DFT results

crystal; functional; d(Hf–O) for the 5th nearest O atom [Å]; k_stretch(Hf–O) for the 5th nearest O [eV/Å²]; d(Hf–O) for the 6th nearest O atom [Å]; k_stretch(Hf–O) for the 6th nearest O [eV/Å²]; d(Hf–O) for the 7th nearest O atom [Å]; k_stretch(Hf–O) for the 7th nearest O [eV/Å²]
baddeleyite-type HfO₂; r²SCAN; 2.15; 3.6; 2.22; 0.2; 2.24; 1.1